Formula	Space group	System	Method	Remark	Overall energy of reaction per atom etched [eV]
HfF4(100) with one added HfF4 unit	-	reaction Hf* + 4 F* + 4 Si(CH3)3(OCH3)(g) → Hf(OCH3)4(g) + 4 SiF(CH3)3(g) at the added Hf atom (originally bonded to 6 F), 1.52 nm² cell	HSE06-D3(BJ)//r2SCAN+rVV10	r2SCAN+rVV10 missed its lab check on which materials etch	1.36
bulk solid GaF3	R-3c	etch reaction GaF3(s) + H2O(g) → GaF2(OH)(g) + HF(g)	RPBE//r2SCAN+rVV10	only r2SCAN+rVV10 has a lab check's verdict	1.32
NiF2(110)	-	reaction Ni* + 2 F* + 2 H2(g) → Ni vacancy + NiH2(g) + 2 HF(g) at a top Ni atom (originally bonded to 5 F), 1.20 nm² cell	rev-vdW-DF2//r2SCAN+rVV10	r2SCAN+rVV10 missed its lab check on which materials etch; another spin state is close in energy; its electronic state is in doubt	5.98
fluorinated Y2O3(111) surface of the bixbyite phase at a F coverage of 3.1 nm⁻²	-	reaction Y* + 3 F* + SiI4(g) → Y vacancy + YF2I(g) + SiFI3(g) at a top Y atom (originally bonded to 3 O and 3 F), 1.94 nm² cell	r2SCAN+rVV10	this method missed its lab check on which materials etch	8.18